DFT results

Sc₂SnSe₃S in Cm was studied in GGA-PBEsol, where its ΔHf equals -1.37 eV per atom.

Within SCAN, Mn₈B₃C in P422 (remark: doubtful: it includes the strain energy of another functional's geometry) is found to have a ΔHf of -0.04 eV per atom.

the Zr-Ta-Nb compound ZrTaNb₂ in Fm-3m was studied in revTPSS, where its ΔHf equals 0.07 eV per atom.

Cu₂Sc₂STe₃ in C2 was studied in PET-OMat-S+D3(BJ) (machine-learned potential), where its ΔHf equals -0.85 eV per atom.

the Sc-Zr-Au compound ScZrAu₆ in P4/mmm was studied in r2SCAN+SOC, where its ΔHf equals -0.40 eV per atom.

Within r²SCAN, BaZn3O4 in Cmmm is found to have a ΔHf of -1.70 eV per atom.

the Sc-Ir-Pt-Sn compound ScIrPtSn in I-4m2 was studied in r2SCAN+rVV10, where its ΔHf equals -0.87 eV per atom.

Sn3Sb2Se6 in P-31m was studied in HSE, where its ΔHf equals -0.26 eV per atom.

Ba₂SrAs₂ (barium strontium arsenide) in P-3m1 was studied in GGA-PBEsol, where its ΔHf equals -1.06 eV per atom.

Within GGA-PBEsol, Cs₂H₂S in I4/mmm is found to have a ΔHf of -0.66 eV per atom.

the Ag-Al compound Ag₄Al in Immm was studied in SCAN (remark: doubtful: it includes the strain energy of another functional's geometry), where its ΔHf equals -0.06 eV per atom.

Within PET-OMAD-S (machine-learned potential), Li₃TaSe₃S in Cm is found to have a ΔHf of -1.01 eV per atom.

NbCr7 in I4/mmm was studied in PET-OMat-S (machine-learned potential), where its ΔHf equals 0.07 eV per atom.

the Sr-La-Ag-Ga compound SrLaAg₂Ga₂ in P-3m1 was studied in r2SCAN+SOC, where its ΔHf equals -0.45 eV per atom.

Within GGA-PBEsol, GaAl4N5 in Imm2 is found to have a ΔHf of -1.32 eV per atom.

the Lu-Zr-In compound Lu₂ZrIn in P4/mmm was studied in GGA-PBEsol, where its ΔHf equals -0.23 eV per atom.

ordered Mg₀.₂₅Hg₀.₇₅S in I-42m was studied in r²SCAN, where its ΔHf equals -0.58 eV per atom.

CaAg₄P₂ (calcium silver phosphide) in R-3m was studied in DFT-LDA (remark: doubtful: it includes the strain energy of another functional's geometry), where its ΔHf equals -0.27 eV per atom.

Ti₃NiPd₂Ge₃ (titanium nickel palladium germanide) in Amm2 was studied in r2SCAN-L, where its ΔHf equals -0.61 eV per atom.

Within r2SCAN+SOC, the Ag-Zn compound Ag₅Zn in Pmmm (remark: doubtful: it includes the strain energy of another functional's geometry) is found to have a ΔHf of -0.01 eV per atom.

Ni2GaSi in P63/mmc was studied in HSE (remark: doubtful: it includes the strain energy of another functional's geometry), where its ΔHf equals -0.37 eV per atom.

Within DFT-LDA, CuYS₂ (copper yttrium sulfide) in Pnma (remark: doubtful: it includes the strain energy of another functional's geometry) is found to have a ΔHf of -1.49 eV per atom.

Ba₂AlBiO₆ (barium aluminum bismuth oxide) in Fm-3m was studied in rMS-RPBEl, where its ΔHf equals -2.06 eV per atom.

Within SevenNet-0 (machine-learned potential), BeAl2SiN4 in I-42m is found to have a ΔHf of -1.32 eV per atom.

Within r2SCAN+D3(BJ), Mo3S3Se2Te in Cm is found to have a ΔHf of -0.82 eV per atom.

Within HSE, NbNiSi (niobium nickel silicide) in Imma is found to have a ΔHf of -0.70 eV per atom.

ordered Cd₀.₅Zn₀.₅Ga₃ in P4/mmm was studied in PET-OMat-S (machine-learned potential), where its ΔHf equals 0.04 eV per atom.

ordered Ba₀.₂₅Ca₀.₇₅O in Cmmm was studied in r2SCAN+rVV10, where its ΔHf equals -3.06 eV per atom.

the Ba-Cu-Zn-Al compound BaCuZnAl in R3m was studied in DFT-LDA, where its ΔHf equals -0.21 eV per atom.

Sr₃Ti₂SnO₉ (strontium titanium tin oxide) in P-3m1 was studied in GGA-PBEsol, where its ΔHf equals -2.96 eV per atom.

Within HSE, the Pt-Ir-Al compound PtIrAl₂ in I-4m2 (remark: doubtful: it includes the strain energy of another functional's geometry) is found to have a ΔHf of -0.90 eV per atom.

SrCuAs (strontium copper arsenide) in P6₃/mmc was studied in PET-OMat-S (machine-learned potential), where its ΔHf equals -0.80 eV per atom.